First-principles data

- tetragonal BaTiO3 in P4mm, Ni on Ti's site: r²SCAN with HSE06 band edges (remark: the perfect host is probably unstable at 0 K; less sure for a partly filled d or f shell; a lower state may be missing; the host's gap is unsure; this method missed its lab check) (2+/0) transition level above the valence band 0.41 eV, (2+/0) transition level below the conduction band 2.90 eV
- 4H-CSi, nearest-neighbor Cl(C)–C(Si) pair, most stable configuration of each charge state: r2SCAN (remark: its two charges lie on unlike sites or axes; not checked against measurements) (3+/2+) triple donor level above the valence band 0.51 eV, linear pressure coefficient of ε(+3/+2) − E_VBM 1 meV/GPa, linear pressure coefficient of E_CBM − ε(+3/+2) 1 meV/GPa
- α-quartz O2Si, nearest-neighbor Ga(Si)–C(Si) pair, most stable configuration of each charge state: HSE06 (remark: its two charges lie on unlike sites or axes; not checked against measurements) (0/−) acceptor level above the valence band 2.25 eV, linear pressure coefficient of ε(0/-1) − E_VBM -129 meV/GPa, linear pressure coefficient of E_CBM − ε(0/-1) 234 meV/GPa
- wurtzite AlN in P63mc, point defect Mo(Al), total spin moment of 3 μB in the 0 charge state and 4 μB in the -1 charge state, with a metastable structure in the 0 charge state: HSE06 (0/−) acceptor level above the valence band 4.29 eV, (0/−) acceptor level below the conduction band 1.30 eV
- inverse spinel O4SnZn2 in P4122, point defect Ag(i): HSE06 + a hydrogenic model with r²SCAN's band mass (remark: a lower state may be missing; less sure for a partly filled d or f shell; the host's gap may be too narrow; this method missed its lab check) (+/0) donor level above the valence band 3.28 eV, (+/0) donor level below the conduction band 0.03 eV
- zincblende AsGa in F-43m, nearest-neighbor v(As)–B(Ga) pair, μ_tot(q = +3) = 0 μB, μ_tot(q = +2) = 1 μB: HSE06 (remark: one charge is never the lowest (negative U)) (3+/2+) triple donor level above the valence band 0.34 eV, (3+/2+) triple donor level below the conduction band 1.01 eV
- adjacent Nb_Mo–C_S complex in free-standing monolayer 2H-MoS2: HSE06 (remark: such values missed their lab check) (0/−) acceptor level above the valence band 0.91 eV, (0/−) acceptor level below the conduction band 1.31 eV, CTL (0/-1) w.r.t. vacuum -5.46 eV, (−/2−) double acceptor level above the valence band 2.53 eV, (−/2−) double acceptor level below the conduction band -0.31 eV, CTL (-1/-2) w.r.t. vacuum -3.84 eV
- θ-Al2O3 in C2/m, nearest-neighbor Si(Al)–Mg(Al) pair, most stable configuration of each charge state: r2SCAN (remark: the pair may not be bound; one charge would lose its carrier to a band; not checked against measurements) (0/2−) transition level above the valence band 5.70 eV, linear pressure coefficient of ε(0/-2) − E_VBM 23 meV/GPa, linear pressure coefficient of E_CBM − ε(0/-2) 22 meV/GPa